Compound, Space group, System, Functional, Remark, Result
monoclinic ZrO₂, #14, "substitutional As on the O site (AsO), 4e site, 3 Zr + 1 O neighbors, mean distance 2.21 Å", HSE06 hybrid DFT, an unsure finite-size correction; the host's gap may be too narrow; not checked against measurements, trap level Et − Ev (+5/+3) 2.25 eV; trap depth Ec − Et (+5/+3) 3.02 eV
hydroxyl-covered monoclinic HfO₂(001) with 7.6 bridged OH groups per nm², -, "band of the Si-O stretch of O bonded to two Hf and Si (mixed with the skeletal bend at Si bonded to three C and O; one mode per cell) at the reacting site after the step O-H* + SiMe3(NMe2) → O-SiMe3* + HNMe2, computational cell 1.1 nm² in area", DFT (PBEsol), such values missed their lab check in r2SCAN+rVV10; the product may have lower forms, vibrational frequency in the harmonic approximation 857 cm⁻¹
amorphous Al2O3 on bixbyite In2O3(001), -, Al atom (bonded to 5 O at 1.82 to 1.94 Å; 5.6 Å into the amorphous Al2O3 from the interface) in a stack, HSE06 ΔSCF, atoms' shifts narrowly missed their lab check; one small model of the interface; the frozen core made Al's shifts 12% off in test molecules, Al 2p binding energy shift relative to the average inside the amorphous Al₂O₃ 0.14 eV
beta-Si₃N₄, -, "substitutional La on the Si site (LaSi), relaxed off-site La, interstitial–vacancy-like configuration, defect charge -1", r2SCAN meta-GGA, -, La off-centering distance d_off 2.18 Å
2H-WSe2, P63/mmc, "P on Se's site next to a vacancy of Se, 2H polytype, at the measured lattice, charge 0, C3v symmetry, atom: the defect's P, with 3 W as neighbours", r2SCAN meta-GGA, -, on-site force constant along the stiffest axis (all other atoms fixed) 15.5 eV/Å²; second-largest eigenvalue of the single-atom Hessian (all other atoms frozen) 15.2 eV/Å²; minimum principal value of the onsite force-constant tensor Φii (all other atoms clamped) 15.2 eV/Å²
monoclinic (P21/c) Hf0.5Zr0.5O2 with Y on 12.5% of the cation sites and compensating vacancies on 3.12% of the O sites, -, "stress-free, one quasi-random Hf14Zr14Y4O62 cell", r2SCAN meta-GGA, not checked against measurements, relative energy with respect to the ferroelectric Pca2_1 phase -29.3 meV per formula unit
ZrSi, #63, Zr vacancy defect (VZr), r²SCAN + transition-state theory with r²SCAN vibrations, this method missed its lab check on diffusion in compounds; a lower path may exist, "log10(D_defect,c / cm² s⁻¹) at 300 °C -30.4"
"ZrO₂ in the polar orthorhombic Pca2_1 structure with Al replacing 6.25% and Ge replacing 3.12% of the cations, charge-balanced by vacancies on 1.56% of the O sites", -, "fully relaxed, single Zr₂₉Al₂GeO₆₃ SQS", DFT-LDA, not checked against measurements; the polar phase is strongly distorted, cell length a 5.191 Å; cell parameter b 4.982 Å; lattice constant c 5.017 Å
the gas-phase dissociative ionization e⁻ + FeBr2 → FeBr⁺ + Br + 2 e⁻, -, -, r²SCAN-D4//ωB97X-D3(BJ), not checked against measurements, thermodynamic threshold (T = 0 K) 11.98 eV
amorphous SiO₂ with 4.1 OH per 100 Å² of surface, -, "reaction O-H* + Hf(MeCp)2Me(OMe) → O-Hf(MeCp)2(OMe)* + CH4 (Hf(MeCp)2Me(OMe) = methoxo(methyl)bis(methylcyclopentadienyl)hafnium) at a full inhibitor layer of (dimethylamino)trimethylsilane (bound by SiMe3(NMe2) + H* → SiC3H9* + C2H7N; 2.8 per nm²), 1.45 nm² of surface per supercell", r²SCAN+rVV10, "not checked against measurements; a structure isn't fully relaxed; from a constrained structure, not a true saddle; one patch of a glass that a learned potential made; the slab has a lower form", "ETS − E(separated reactants) 2.79 eV; barrier height measured from the adsorbed state 3.49 eV; shift of the transition-state energy by the inhibitor, inhibited less uninhibited surface, each at its best site 3.52 eV"
CO adsorbed on Al/Ni-terminated NiAl(110) precovered with 4.3 CO per nm², -, slab area 0.94 × 10⁻¹⁴ cm² per cell, optB88-vdW//rev-vdW-DF2, the same calculation in rev-vdW-DF2 missed its lab check on clean surfaces, E_ads (negative if bound) -1.20 eV; adsorption energy relative to that on the clean surface (positive = destabilized) 0.03 eV
CuAu-I GaAlAs₂, -, "substitutional Cr on the Al site (CrAl), alloy with ordered site occupancies", r²SCAN with HSE06 band edges, less sure for a partly filled d or f shell; a charge may not be stable; this method missed its lab check, trap level Et − Ev (−1/−2) 1.75 eV; trap depth Ec − Et (−1/−2) 0.10 eV